Simulation summary

formula; theory; remark; result
film of cubic CsBr(100) on kesterite-type Cu2ZnGeTe4(001); r²SCAN+rVV10 with HSE06 band edges; -; "valence offset (film less substrate) -0.31 eV; conduction offset (film less substrate) 4.87 eV"
film of tetragonal CuInS2(110) on tetragonal InGaP2(100) [zincblende (110)]; r²SCAN+rVV10 with dielectric-dependent hybrid r²SCAN band edges; not checked against measurements; "valence offset (film less substrate) 0.05 eV; conduction offset (film less substrate) -0.69 eV"
film of orthorhombic CaZrO3(010) on tetragonal BiOI(001); r²SCAN+rVV10 with HSE06 band edges; -; valence offset (film less substrate) 0.56 eV
film of cubic CeO2(110) on double perovskite Ca3WO6(010); r²SCAN+rVV10 with HSE06 band edges; -; "valence offset (film less substrate) -0.19 eV; conduction offset (film less substrate) -1.33 eV"
F-43m AlAs(110) on P-3m1 SrMg2Sb2(0001); r²SCAN+rVV10 with HSE06 band edges; -; "valence offset (film less substrate) -0.71 eV; conduction offset (film less substrate) -0.02 eV"
F-43m ZnSe(110) on Cmce LaOS(111); r²SCAN+rVV10 with HSE06 band edges; -; "valence offset (film less substrate) -1.74 eV; conduction offset (film less substrate) -1.91 eV"
film of α-GaGeTe(0001) on orthorhombic La2TiO5(001); r²SCAN+rVV10 with HSE06 band edges; -; "valence offset (film less substrate) 1.77 eV; conduction offset (film less substrate) -2.52 eV"
film of tetragonal AgLaOS(001) on cubic YN(100); r²SCAN+rVV10 with HSE06 band edges; -; "valence offset (film less substrate) -0.58 eV; conduction offset (film less substrate) 0.75 eV"
film of cubic LaN(100) on monoclinic Y2MoO6(100); r²SCAN+rVV10 with HSE06 band edges; -; "valence offset (film less substrate) 2.06 eV; conduction offset (film less substrate) -0.63 eV"
film of cubic ZnAl2O4(110) on orthorhombic Bi2MoO6(100); r²SCAN+rVV10 with HSE06 band edges; -; "valence offset (film less substrate) 0.02 eV; conduction offset (film less substrate) 3.02 eV"
film of InSe(0001) [P6_3/mmc] on trigonal SnS2(0001); r²SCAN+rVV10 with HSE06 band edges; -; "valence offset (film less substrate) 1.58 eV; conduction offset (film less substrate) 0.42 eV"
film of SiC(110) [F-43m] on spinel ZnRh2O4(110); r²SCAN+rVV10 with HSE06 band edges; -; "valence offset (film less substrate) 0.60 eV; conduction offset (film less substrate) -0.11 eV"